First-principles data

formula & system & method & remark & result \\
\hline
a-In–Ga–Zn–O with cation ratio In:Ga:Zn = 1:4:1 & Zn atom (bonded to 4 O; 2.85 Å from the defect) at interstitial H (charge -1; as a hydroxyl; nearest metals Ga at 2.5 Å, Ga at 2.7 Å, In at 2.7 Å, In at 2.7 Å and Zn at 2.8 Å) & LAK on r2SCAN geometries & such values missed their lab check; a learned potential made the glass; metals trap two of the electrons, and in HSE06 such forms are almost never as stable as charge +1; includes a lasting rearrangement of the glass & C_Q(⁶⁷Zn) 27.5 MHz \\
a-In–Ga–Zn–O with cation ratio In:Ga:Zn = 1:3:2 & Zn atom (bonded to 4 O at 1.94 to 2.03 Å), defect-free, quenched sample 8 & r2SCAN with semicore states & such values missed their lab check; a learned potential made the glass & C_Q(⁶⁷Zn) -8.9 MHz \\
amorphous Ga-Zn oxide (Ga:Zn = 1:5) & Zn atom (bonded to 4 O; 3.53 Å from the defect) at an O vacancy (charge 0; the missing O was bonded to 1 Ga and 2 Zn; nearest metals Ga at 1.5 Å, Zn at 1.5 Å, Zn at 1.8 Å, Ga at 3.1 Å and Zn at 3.2 Å) & HSE06 on r2SCAN geometries & such values missed their lab check; a learned potential made the glass & C_Q(⁶⁷Zn) -17.5 MHz \\
amorphous ternary oxide containing indium and zinc in a mole ratio of 1 to 3 & Zn atom (bonded to 3 O; to 4 O without the defect; 2.02 Å from the defect) at an O vacancy holding one H (charge -1; as H on metal; the missing O was bonded to 3 In and 1 Zn; nearest metals Zn at 1.8 Å, In at 1.9 Å, Zn at 2.0 Å, In at 2.8 Å and In at 3.7 Å) & LAK on r2SCAN geometries & such values missed their lab check; a learned potential made the glass; it may ionize in a larger cell; metals trap two of the electrons, and in HSE06 such forms are almost never as stable as charge +1; includes a lasting rearrangement of the glass & C_Q(⁶⁷Zn) 20.4 MHz \\
a-In–Ga–Zn–O with cation ratio In:Ga:Zn = 5:1:6 & Zn atom (bonded to 4 O; to 5 O without the defect; 2.35 Å from the defect) at an O vacancy (charge 0; the missing O was bonded to 2 In and 2 Zn; nearest metals In at 1.6 Å, In at 1.9 Å, Zn at 2.3 Å, Zn at 2.7 Å and Zn at 2.9 Å) & HSE06 on r2SCAN geometries & such values missed their lab check; a learned potential made the glass & C_Q(⁶⁷Zn) 21.7 MHz \\
amorphous ternary oxide containing gallium and zinc in a mole ratio of 1 to 1 & Zn atom (bonded to 4 O; 3.95 Å from the defect) at interstitial H (charge -1; as H on metal; nearest metals Zn at 1.7 Å, Zn at 1.8 Å, Zn at 2.3 Å, Zn at 2.4 Å and Zn at 2.7 Å) & HSE06 on r2SCAN geometries & such values missed their lab check; a learned potential made the glass; usually not the lowest form at this charge; includes a lasting rearrangement of the glass & C_Q(⁶⁷Zn) 22.1 MHz \\
amorphous In-Ga-Zn oxide (In:Ga:Zn = 2:1:2) & Zn atom (bonded to 5 O; to 4 O without the defect; 3.79 Å from the defect) at an O vacancy (charge 0; the missing O was bonded to 1 Ga and 3 Zn; nearest metals Zn at 1.2 Å, Ga at 1.9 Å, Zn at 2.3 Å, Zn at 2.6 Å and Zn at 3.6 Å) & HSE06 on r2SCAN geometries & such values missed their lab check; a learned potential made the glass & C_Q(⁶⁷Zn) 20.7 MHz \\
amorphous In-Ga-Zn oxide (In:Ga:Zn = 1:3:6) & Zn atom (bonded to 4 O; 3.98 Å from the defect) at an O vacancy (charge 0; the missing O was bonded to 1 Ga and 3 Zn; nearest metals Ga at 1.4 Å, Zn at 1.7 Å, Zn at 1.8 Å, Zn at 2.5 Å and Zn at 3.5 Å) & LAK on r2SCAN geometries & such values missed their lab check; a learned potential made the glass & C_Q(⁶⁷Zn) 13.8 MHz \\
amorphous Ga-Zn oxide (Ga:Zn = 1:2) & Zn atom (bonded to 4 O at 1.91 to 2.08 Å), defect-free, quenched sample 5 & r2SCAN with semicore states & such values missed their lab check; a learned potential made the glass & C_Q(⁶⁷Zn) 21.6 MHz \\
amorphous In-Ga-Zn oxide (In:Ga:Zn = 2:1:1) & Zn atom (bonded to 4 O; 2.26 Å from the defect) at interstitial H (charge -1; as a hydroxyl; nearest metals Ga at 2.2 Å, Zn at 2.3 Å, In at 2.4 Å, In at 3.0 Å and In at 3.0 Å) & HSE06 on r2SCAN geometries & such values missed their lab check; a learned potential made the glass; it may ionize in a larger cell; metals trap two of the electrons, and in HSE06 such forms are almost never as stable as charge +1 & C_Q(⁶⁷Zn) 17.0 MHz \\
amorphous ternary oxide containing indium and zinc in a mole ratio of 1 to 5 & Zn atom (bonded to 5 O at 1.98 to 2.23 Å), defect-free, quenched sample 5 & r2SCAN with semicore states & such values missed their lab check; a learned potential made the glass & C_Q(⁶⁷Zn) 14.9 MHz \\
amorphous ternary oxide containing gallium and zinc in a mole ratio of 5 to 1 & Zn atom (bonded to 4 O at 1.93 to 2.03 Å), defect-free, quenched sample 7 & LAK on r2SCAN geometries & such values missed their lab check; a learned potential made the glass & C_Q(⁶⁷Zn) 13.1 MHz \\
amorphous ternary oxide containing indium and zinc in a mole ratio of 1 to 1 & Zn atom (bonded to 4 O; to 5 O without the defect; 3.81 Å from the defect) at interstitial H (charge +1; as a hydroxyl; nearest metals Zn at 2.2 Å, In at 2.6 Å, In at 2.7 Å, In at 2.7 Å and In at 2.9 Å) & r2SCAN & such values missed their lab check; a learned potential made the glass & C_Q(⁶⁷Zn) 19.1 MHz; quadrupole asymmetry parameter η 0.89 \\
amorphous In-Ga-Zn oxide (In:Ga:Zn = 2:1:3) & Zn atom (bonded to 4 O; to 5 O without the defect; 2.16 Å from the defect) at an O vacancy (charge 0; the missing O was bonded to 1 In and 3 Zn; nearest metals In at 1.4 Å, Zn at 1.9 Å, Zn at 2.0 Å, Zn at 2.2 Å and Zn at 3.2 Å) & LAK on r2SCAN geometries & such values missed their lab check; a learned potential made the glass & C_Q(⁶⁷Zn) -24.4 MHz \\
amorphous In-Zn oxide (In:Zn = 1:2) & Zn atom (bonded to 4 O at 1.96 to 2.07 Å), defect-free, quenched sample 7 & LAK on r2SCAN geometries & such values missed their lab check; a learned potential made the glass & C_Q(⁶⁷Zn) 43.9 MHz \\
amorphous InGaZnO4 of low density (4.75 g/cm³) & Zn atom (bonded to 4 O; 3.33 Å from the defect) at interstitial H (charge +1; as a hydroxyl; nearest metals Ga at 2.4 Å, Zn at 2.6 Å, In at 2.7 Å, Ga at 3.2 Å and Zn at 3.3 Å) & HSE06 on r2SCAN geometries & such values missed their lab check; a learned potential made the glass; includes a lasting rearrangement of the glass & C_Q(⁶⁷Zn) -15.1 MHz \\
a-In–Ga–Zn–O with cation ratio In:Ga:Zn = 3:1:1 & Zn atom (bonded to 4 O at 1.88 to 2.13 Å), defect-free, quenched sample 8 & r2SCAN with semicore states & such values missed their lab check; a learned potential made the glass; the sign means little, as η is near 1 & C_Q(⁶⁷Zn) 27.3 MHz \\
amorphous ternary oxide containing gallium and zinc in a mole ratio of 2 to 1 & Zn atom (bonded to 4 O; 2.49 Å from the defect) at an O vacancy holding two H (charge 0; as two H on metals; the missing O was bonded to 2 Ga and 1 Zn; nearest metals Ga at 1.7 Å, Ga at 1.9 Å, Zn at 2.0 Å, Zn at 3.0 Å and Ga at 3.1 Å) & HSE06 on r2SCAN geometries & such values missed their lab check; a learned potential made the glass & C_Q(⁶⁷Zn) 27.6 MHz \\
amorphous ternary oxide containing indium and zinc in a mole ratio of 2 to 1 & Zn atom (neighbours O at 1.94, 1.95 and 2.01 Å; H at 1.66 Å; nearest metal In at 2.94 Å; 1.66 Å from the defect) at an O vacancy with one H 4.4 Å away (charge -1; as H on metal; the missing O was bonded to 2 In and 2 Zn; the metals nearest to the vacant site are In at 1.8 Å, In at 2.0 Å, Zn at 2.2 Å, Zn at 3.2 Å and In at 3.5 Å) & HSE06 on r2SCAN geometries & such values missed their lab check; a learned potential made the glass; the structure isn't a minimum in HSE06; it may ionize in a larger cell; metals trap two of the electrons, and in HSE06 such forms are almost never as stable as charge +1 & C_Q(⁶⁷Zn) 16.8 MHz; quadrupole asymmetry parameter η 0.35 \\
amorphous In-Ga-Zn oxide (In:Ga:Zn = 5:1:3) & Zn atom (bonded to 4 O; 2.53 Å from the defect) at an O vacancy holding two H (charge +2; as one H on metal and a hydroxyl; the missing O was bonded to 2 In, 1 Ga and 1 Zn; nearest metals In at 2.2 Å, Zn at 2.2 Å, In at 2.3 Å, Ga at 2.3 Å and In at 3.4 Å) & r2SCAN & such values missed their lab check; a learned potential made the glass & C_Q(⁶⁷Zn) 24.9 MHz; quadrupole asymmetry parameter η 0.73 \\
a-In–Ga–Zn–O with cation ratio In:Ga:Zn = 10:1:1 & Zn atom (bonded to 4 O; to 5 O without the defect; 2.93 Å from the defect) at an O vacancy (charge +2; the missing O was bonded to 2 In and 1 Ga; nearest metals Ga at 1.3 Å, In at 2.4 Å, In at 2.5 Å, Zn at 2.9 Å and In at 3.3 Å) & r2SCAN & such values missed their lab check; a learned potential made the glass; includes a lasting rearrangement of the glass & C_Q(⁶⁷Zn) 15.3 MHz; quadrupole asymmetry parameter η 0.65 \\
amorphous ternary oxide containing indium and zinc in a mole ratio of 5 to 1 & Zn atom (bonded to 4 O; 3.80 Å from the defect) at an O vacancy (charge +2; the missing O was bonded to 3 In; nearest metals In at 2.3 Å, In at 2.5 Å, In at 3.2 Å, In at 3.6 Å and In at 3.7 Å) & r2SCAN & such values missed their lab check; a learned potential made the glass; includes a lasting rearrangement of the glass & C_Q(⁶⁷Zn) -25.7 MHz; quadrupole asymmetry parameter η 0.78 \\
a-In–Ga–Zn–O with cation ratio In:Ga:Zn = 3:1:2 & Zn atom (bonded to 4 O; 3.39 Å from the defect) at an O vacancy (charge +2; the missing O was bonded to 1 In, 2 Ga and 1 Zn; nearest metals Zn at 2.2 Å, Ga at 2.3 Å, Ga at 2.4 Å, In at 2.5 Å and Zn at 3.4 Å) & r2SCAN & such values missed their lab check; a learned potential made the glass & C_Q(⁶⁷Zn) 29.6 MHz; quadrupole asymmetry parameter η 0.30 \\
amorphous In-Ga-Zn oxide (In:Ga:Zn = 4:1:1) & Zn atom (bonded to 4 O; 3.44 Å from the defect) at an O vacancy (charge 0; the missing O was bonded to 3 In; nearest metals In at 1.7 Å, In at 2.1 Å, In at 2.5 Å, In at 3.1 Å and In at 3.1 Å) & LAK on r2SCAN geometries & such values missed their lab check; a learned potential made the glass; it may ionize in a larger cell & C_Q(⁶⁷Zn) -23.8 MHz \\